* triclinic C$_{10}$H$_{20}$CaN$_{2}$O$_{8}$S$_{2}$ in P$\bar{1}$: r²SCAN+rVV10 theoretical energy band gap 5.59 eV